With r²SCAN, we obtain for an arsenic atom occupying a polonium lattice site (As_Po) (site 2 of 2) in Cs3PoSe (space group P-6) (substitution level 1/6) (remark: doubtful) a max. atomic spin moment m_s of 0.777 μ_B. Calculations on Pb substituting for In (site 1 of 2) in Mg12AuIn3 (space group P4/mmm) (1 in 6) with HSE06 yield a substitution energy E_sub of 0.02 eV. Calculations on the neutral lanthanum vacancy (V_La) in La3MnGaS7 (space group P6_3) (supercell size: 24 atoms) with PBEsol+DMFT (remark: not the ground state) yield a largest long-lived d-shell local moment in the paramagnetic state of 4.020 μ_B and a maximum instantaneous local moment of a d shell of 4.134 μ_B. Calculations on MgHg2MnTe4 (space group P-4m2) with BEEF-vdW yield a net spin moment of 0.62 μ_B/atom. With r²SCAN, we obtain for neutral nickel on the titanium site (Ni_Ti) in TiNiSi4 (space group C2/m) (36-atom cell, μ_i = μ_i(pure element)) an energy of formation of 2.10 eV. With r²SCAN, we obtain for the neutral aluminum vacancy (V_Al) in ZrPtCuAl (space group F-43m) (supercell size: 32 atoms) an average outward relaxation of the first-neighbor shell around the defect of -0.310 Å and a maximum atomic displacement in the host lattice of 2.770 Å. With SOGGA, we obtain for Rb2LiTiCl6 (space group P-3m1) a max. atomic spin moment m_s of 0.851 μ_B. With HSE06, we obtain for InMnF3 (space group Ama2) (remark: not the ground state) a computed band gap E_g of 3.15 eV.